the step BH3* + Cl* → BH2* + HCl* on Mo(110) with a preadsorbed Cl coverage of 5.3 nm⁻² (periodic surface cell of 1.12 square nanometres) was studied in harmonic transition-state theory on RPBE//rev-vdW-DF2 (remark: the layer rearranges into a higher form than its reference, and a lower one may exist; an adsorbed state may be short-lived), where its log10 of the reverse rate coefficient in s⁻¹ per surface site at 300 °C, for unit coverages of the reacting species equals 9.5.